Computed values

With r²SCAN+D3(BJ), we obtain for PtPdSe3S (Cm) a crystal density of 7.308 g/cc, an average distance from each atom to its closest neighbor of 2.452 Å, a lattice parameter a of 11.50 Å, a cell length b of 3.635 Å, a c-axis lattice parameter of 6.307 Å and an interaxial angle β in the conventional cell of 100.5 degrees.

Calculations on Li4Sc3InTe8 (C2/m) with HSE yield a crystal density of 5.226 g/cc, an average distance from each atom to its closest neighbor of 2.910 Å, a lattice parameter a of 13.65 Å, a cell length b of 8.375 Å, a c-axis lattice parameter of 9.902 Å and an interaxial angle β in the conventional cell of 133.2 degrees.

With r²SCAN, we obtain for GaAl2B2P2N3 (Cm) a crystal density of 3.596 g/cc, an average distance from each atom to its closest neighbor of 1.796 Å, a lattice parameter a of 16.27 Å, a cell length b of 3.181 Å, a c-axis lattice parameter of 4.593 Å and an interaxial angle β in the conventional cell of 104.5 degrees.

Calculations on Li2SiGe3As6 (P1) with r²SCAN yield a crystal density of 4.340 g/cc, an average distance from each atom to its closest neighbor of 2.387 Å, a lattice parameter a of 6.911 Å, a cell length b of 6.921 Å, a c-axis lattice parameter of 7.010 Å and a mean nearest-neighbour (NN) distance of germanium for a coordination number of 4 of 2.450 Å.

With r²SCAN, we obtain for MgAlGaO4 (Imma) a crystal density of 4.428 g/cc, an average distance from each atom to its closest neighbor of 1.935 Å, a lattice parameter a of 5.766 Å, a cell length b of 5.844 Å, a c-axis lattice parameter of 8.234 Å and a mean nearest-neighbour (NN) distance of aluminum for a coordination number of 6 of 1.928 Å.

Calculations on YScNb2O8 (I-4) with r²SCAN yield a crystal density of 5.312 g/cc, an average distance from each atom to its closest neighbor of 1.942 Å, a lattice parameter a of 5.106 Å, a c-axis lattice parameter of 10.74 Å, a mean nearest-neighbour (NN) distance of yttrium for a coordination number of 8 of 2.329 Å and a mean nearest-neighbour (NN) distance of scandium for a coordination number of 8 of 2.258 Å.

Calculations on GaAl3AsPSb2 (Cm) with HSE yield a crystal density of 4.108 g/cc, an average distance from each atom to its closest neighbor of 2.472 Å, a lattice parameter a of 13.80 Å, a cell length b of 4.146 Å, a c-axis lattice parameter of 7.175 Å and an interaxial angle β in the conventional cell of 100.0 degrees.

With r²SCAN+D3(BJ), we obtain for Ti2Te5Se (Pm) a crystal density of 6.498 g/cc, an average distance from each atom to its closest neighbor of 2.731 Å, a lattice parameter a of 5.745 Å, a cell length b of 3.709 Å, a c-axis lattice parameter of 9.902 Å and an interaxial angle β in the conventional cell of 100.2 degrees.

With HSE06+D3, we obtain for B2TeSeS2 (P-1) a crystal density of 3.061 g/cc, an average distance from each atom to its closest neighbor of 1.883 Å, a lattice parameter a of 6.124 Å, a cell length b of 7.035 Å, a c-axis lattice parameter of 8.537 Å and an average nearest-neighbor distance for selenium atoms of 1.913 Å.

With HSE, we obtain for Ba2CrF6 (Cmce) a crystal density of 5.092 g/cc, an average distance from each atom to its closest neighbor of 2.254 Å, a lattice parameter a of 16.02 Å, a cell length b of 5.931 Å, a c-axis lattice parameter of 6.051 Å and a mean nearest-neighbour (NN) distance of chromium for a coordination number of 4 of 1.974 Å.

With r²SCAN, we obtain for NbPtCuNi3 (R3m) a crystal density of 11.86 g/cc, an average distance from each atom to its closest neighbor of 2.480 Å, a lattice parameter a of 4.716 Å, a c-axis lattice parameter of 11.51 Å, a mean nearest-neighbour (NN) distance of copper for a coordination number of 6 of 2.352 Å and a mean nearest-neighbour (NN) distance of nickel for a coordination number of 6 of 2.356 Å.

With r²SCAN, we obtain for TaMoNb4W10 (Amm2) a crystal density of 15.68 g/cc, an average distance from each atom to its closest neighbor of 2.765 Å, a lattice parameter a of 6.409 Å, a cell length b of 6.411 Å, a c-axis lattice parameter of 12.82 Å and a mean nearest-neighbour (NN) distance of tantalum for a coordination number of 8 of 2.783 Å.

With r²SCAN+rVV10, we obtain for CrInSe3 (Cmc2_1) a crystal density of 5.629 g/cc, an average distance from each atom to its closest neighbor of 2.562 Å, a lattice parameter a of 3.913 Å, a cell length b of 18.94 Å, a c-axis lattice parameter of 6.429 Å and a mean nearest-neighbour (NN) distance of indium for a coordination number of 4 of 2.586 Å.

With GGA-PBEsol, we obtain for RbKNaCuF6 (F-43m) a crystal density of 3.753 g/cc, an average distance from each atom to its closest neighbor of 2.153 Å, a lattice parameter a of 8.317 Å, a mean nearest-neighbour (NN) distance of potassium for a coordination number of 12 of 2.945 Å and a mean nearest-neighbour (NN) distance of rubidium for a coordination number of 12 of 2.945 Å.

With r²SCAN, we obtain for Y4Mg6SiGe3 (P1) a crystal density of 3.943 g/cc, an average distance from each atom to its closest neighbor of 2.755 Å, a lattice parameter a of 5.704 Å, a cell length b of 8.242 Å, a c-axis lattice parameter of 8.244 Å and an average nearest-neighbor distance for silicon atoms of 2.482 Å.

With r²SCAN, we obtain for Sr4Ag2Cu2Bi3As (Imm2) a crystal density of 6.926 g/cc, an average distance from each atom to its closest neighbor of 2.883 Å, a lattice parameter a of 4.703 Å, a cell length b of 17.42 Å, a c-axis lattice parameter of 8.166 Å and a mean nearest-neighbour (NN) distance of arsenic for a coordination number of 3 of 2.595 Å.

With r²SCAN, we obtain for InAlSe3 (Cc) a crystal density of 4.570 g/cc, an average distance from each atom to its closest neighbor of 2.407 Å, a lattice parameter a of 6.990 Å, a cell length b of 12.06 Å, a c-axis lattice parameter of 7.010 Å and an interaxial angle β in the conventional cell of 111.3 degrees.

Calculations on Sc2HfZr2Co2 (P1) with r²SCAN yield a crystal density of 6.954 g/cc, an average distance from each atom to its closest neighbor of 2.578 Å, a lattice parameter a of 5.782 Å, a cell length b of 6.615 Å, a c-axis lattice parameter of 7.905 Å and a mean nearest-neighbour (NN) distance of zirconium for a coordination number of 3 of 2.611 Å.

With GGA-PBEsol, we obtain for MgLi2SiSe4 (I-42m) a crystal density of 3.434 g/cc, an average distance from each atom to its closest neighbor of 2.379 Å, a lattice parameter a of 5.668 Å, a c-axis lattice parameter of 11.51 Å and a mean nearest-neighbour (NN) distance of selenium for a coordination number of 4 of 2.472 Å.

Calculations on Ta4CoRu7Al4 (P-43m) with GGA-PBEsol yield a crystal density of 11.69 g/cc, an average distance from each atom to its closest neighbor of 2.630 Å, a lattice parameter a of 6.100 Å, a mean nearest-neighbour (NN) distance of cobalt for a coordination number of 8 of 2.619 Å and a mean nearest-neighbour (NN) distance of ruthenium for a coordination number of 8 of 2.644 Å.

With r²SCAN, we obtain for YSc2Hf3Ir6 (Immm) a crystal density of 14.78 g/cc, an average distance from each atom to its closest neighbor of 2.786 Å, a lattice parameter a of 4.468 Å, a cell length b of 7.015 Å, a c-axis lattice parameter of 13.39 Å and a mean nearest-neighbour (NN) distance of scandium for a coordination number of 14 of 3.007 Å.

With r²SCAN, we obtain for Zr4Ag3AuZn8 (Imm2) a crystal density of 8.609 g/cc, an average distance from each atom to its closest neighbor of 2.729 Å, a lattice parameter a of 6.388 Å, a cell length b of 8.763 Å, a c-axis lattice parameter of 9.707 Å and a mean nearest-neighbour (NN) distance of gold for a coordination number of 12 of 2.890 Å.

Calculations on HfZr3Pd4Ge4 (Cm) with r²SCAN yield a crystal density of 9.145 g/cc, an average distance from each atom to its closest neighbor of 2.619 Å, a lattice parameter a of 15.27 Å, a cell length b of 4.285 Å, a c-axis lattice parameter of 7.419 Å and an interaxial angle β in the conventional cell of 119.1 degrees.

Calculations on V3MoGe8 (Immm) with r²SCAN yield a crystal density of 7.853 g/cc, an average distance from each atom to its closest neighbor of 2.642 Å, a lattice parameter a of 4.634 Å, a cell length b of 8.178 Å, a c-axis lattice parameter of 9.261 Å and a mean nearest-neighbour (NN) distance of molybdenum for a coordination number of 10 of 2.702 Å.

With r²SCAN, we obtain for NiGaSn2O6 (R3) a crystal density of 6.709 g/cc, an average distance from each atom to its closest neighbor of 2.039 Å, a lattice parameter a of 5.320 Å, a c-axis lattice parameter of 13.99 Å and a mean nearest-neighbour (NN) distance of tin for a coordination number of 6 of 2.141 Å.

With r²SCAN, we obtain for LaLuCu2O5 (Cm) a crystal density of 7.458 g/cc, an average distance from each atom to its closest neighbor of 1.995 Å, a lattice parameter a of 12.69 Å, a cell length b of 3.950 Å, a c-axis lattice parameter of 4.993 Å and an interaxial angle β in the conventional cell of 112.1 degrees.

With r²SCAN, we obtain for Sc3Zr3MnBiSb (P-6) a crystal density of 6.350 g/cc, an average distance from each atom to its closest neighbor of 2.892 Å, a lattice parameter a of 7.731 Å, a c-axis lattice parameter of 4.013 Å, a mean nearest-neighbour (NN) distance of antimony for a coordination number of 9 of 3.060 Å and a mean nearest-neighbour (NN) distance of bismuth for a coordination number of 9 of 3.116 Å.

Calculations on Mn7As3P (Amm2) with r²SCAN yield a crystal density of 6.824 g/cc, an average distance from each atom to its closest neighbor of 2.409 Å, a lattice parameter a of 3.459 Å, a cell length b of 7.131 Å, a c-axis lattice parameter of 12.63 Å and a mean nearest-neighbour (NN) distance of phosphorus for a coordination number of 8 of 2.477 Å.

With r²SCAN+rVV10, we obtain for Ta6W2SeSTe14 (Pm) a crystal density of 8.864 g/cc, an average distance from each atom to its closest neighbor of 2.726 Å, a c-axis lattice parameter of 27.86 Å, an interaxial angle β in the conventional cell of 94.55 degrees, a mean nearest-neighbour (NN) distance of selenium for a coordination number of 3 of 2.616 Å and a mean nearest-neighbour (NN) distance of sulfur for a coordination number of 3 of 2.483 Å.

Calculations on Hf2TeS3Cl4 (Cm) with r²SCAN+D3(BJ) yield a crystal density of 4.947 g/cc, an average distance from each atom to its closest neighbor of 2.401 Å, a lattice parameter a of 6.348 Å, a cell length b of 11.97 Å, a c-axis lattice parameter of 6.906 Å and an interaxial angle β in the conventional cell of 112.4 degrees.

With r²SCAN, we obtain for SrCaZr2O6 (Pmn21) a crystal density of 5.012 g/cc, an average distance from each atom to its closest neighbor of 2.164 Å, a lattice parameter a of 8.113 Å, a cell length b of 5.821 Å, a c-axis lattice parameter of 5.698 Å and a mean nearest-neighbour (NN) distance of strontium for a coordination number of 8 of 2.687 Å.

Calculations on Nb8Ni (I4/mmm) with r²SCAN yield a crystal density of 8.595 g/cc, an average distance from each atom to its closest neighbor of 2.782 Å, a lattice parameter a of 9.636 Å, a c-axis lattice parameter of 3.337 Å and a mean nearest-neighbour (NN) distance of niobium for a coordination number of 12 of 2.956 Å.